DFT results

[r2SCAN meta-GGA] Ca2RhPd3Sb4 (P-4m2): ΔEf = -0.7 eV per atom
[r2SCAN meta-GGA] Sc2PSe (R-3m): ΔEf = -1.8 eV per atom
[r2SCAN meta-GGA] ScCo5 (P6/mmm): ΔEf = -0.1 eV per atom
[r2SCAN meta-GGA] La5Ir3 (P4/ncc): ΔEf = -0.7 eV per atom
[r2SCAN meta-GGA] TiAu2Zn6 (C2/m): ΔEf = -0.2 eV per atom
[r²SCAN+rVV10] C6H8Cu2Mo3N6O10 (P-1): ΔEf = -0.8 eV per atom
[r²SCAN+rVV10] RbLiCdCl4 (P2_1/m): ΔEf = -1.8 eV per atom
[r2SCAN meta-GGA] Ti4NbS8 (R-3m): ΔEf = -1.5 eV per atom
[r2SCAN meta-GGA] YWN3 (Pmc2_1): ΔEf = -1.2 eV per atom
[r²SCAN+rVV10] C17H14O6S (P-1): ΔEf = -0.3 eV per atom
[r²SCAN+rVV10] Cs2Pb2Se3 (C2/c): ΔEf = -1.0 eV per atom
[r2SCAN meta-GGA] α-Li3Sc2(PO4)3: ΔEf = -2.9 eV per atom